When tetragonal PbSc4Se3 in I4/mmm is calculated with r²SCAN, the elastic shear modulus is 47 GPa and the Young's modulus is 119 GPa. We ran GW (G₀W₀@r2SCAN) on LaSnSbO6 in P312 (start: r²SCAN) and found that its calculated energy band gap is 5.76 eV.